r2SCAN meta-GGA run on Hf6N in P-31c, No. 163, (11-22) surface (remark: on (11−22), next to Hf) finished: energy of H2O's fragments side by side in r2SCAN = -3.41 eV
r2SCAN meta-GGA run on ordered Hf2.5Zr1.5N in Ibam, No. 72, (021) surface (remark: on (021), O next to Hf and Zr, H to Hf) finished: energy of H2O's fragments side by side in r2SCAN = -3.36 eV
r2SCAN meta-GGA run on Hf2NbIn in Cmcm, No. 63, (110) surface (remark: on (110), O next to Hf, H to Hf and Nb) finished: energy of H2O's fragments side by side in r2SCAN = -2.80 eV
r2SCAN meta-GGA run on FeCo3B4 in Pm, (012) surface (remark: on the FeCoB2 side of (012), O next to Fe, H to B and Co) finished: energy of H2O's fragments side by side in r2SCAN = -0.05 eV
r2SCAN meta-GGA run on Zr4N3 in C2/m, No. 12, (31-1) surface (remark: on (31−1), next to Zr) finished: energy of H2O's fragments side by side in r2SCAN = -2.69 eV
r2SCAN meta-GGA run on YHf2N3 in P-3m1, No. 164, (10-12) surface (remark: on (10−12), O next to Y, H to N) finished: energy of H2O's fragments side by side in r2SCAN = -1.26 eV
r2SCAN meta-GGA run on Hf4N3 in R3m, (10-11) surface (remark: on the first side of (10−11), next to Hf) finished: energy of H2O's fragments side by side in r2SCAN = -4.09 eV
r2SCAN meta-GGA run on Ti2TaC3 in Immm, No. 71, (130) surface (remark: on (130), O next to Ta, H to C) finished: energy of H2O's fragments side by side in r2SCAN = -0.77 eV
r2SCAN meta-GGA run on Ti7TaN8 in Fm-3m, No. 225, (100) surface (remark: on the Ti3TaN4 side of (100), O next to Ta, H to N) finished: energy of H2O's fragments side by side in r2SCAN = -0.90 eV
r2SCAN meta-GGA run on Zr4CN in Imma, (110) surface (remark: on (110), next to Zr) finished: energy of H2O's fragments side by side in r2SCAN = -2.86 eV
r2SCAN meta-GGA run on YSc2AsTe3 in P21/m, No. 11, (001) surface (remark: on (001), O next to Sc and Y, H to Te) finished: energy of H2O's fragments side by side in r2SCAN = -1.41 eV
r2SCAN meta-GGA run on Hf8C3N2 in C2/m, No. 12, (221) surface (remark: on (221), next to Hf) finished: energy of H2O's fragments side by side in r2SCAN = -2.90 eV
r2SCAN meta-GGA run on Ti3InN in Pm-3m, (100) surface (remark: on the Ti2N side of (100), next to Ti) finished: energy of H2O's fragments side by side in r2SCAN = -2.28 eV
r2SCAN meta-GGA run on B2 ScIr in Pm-3m, No. 221, (110) surface (remark: on (110), next to Ir and Sc) finished: energy of H2O's fragments side by side in r2SCAN = -2.94 eV
r2SCAN meta-GGA run on TaNb2Mo2 in I4/mmm, No. 139, (001) surface (remark: on (001), nearest to Mo and Nb) finished: energy of H2O's fragments side by side in r2SCAN = -2.32 eV
r2SCAN meta-GGA run on Mn5Fe in Cmmm, No. 65, (010) surface (remark: on (010), next to Mn) finished: energy of H2O's fragments side by side in r2SCAN = -1.99 eV